Computed values

At the HSE06 hybrid DFT level, Cd3 Hg3 S4 Se2 [P3m1] shows a cell volume per atom of 27 Å³/atom.

At the r2SCAN meta-GGA level, Ta2Ni4Al5Ge [I4/mmm] shows a formation enthalpy of -0.5 eV atom⁻¹.

According to DFT (PBEsol), Cd1 Hg3 S4 [R3m] (under 0.5 GPa) has a cell volume per atom of 25 Å³/atom.

At the RPA@r²SCAN level, Al1 B1 Ga2 P4 [P3m1] shows a formation enthalpy of -0.4 eV atom⁻¹.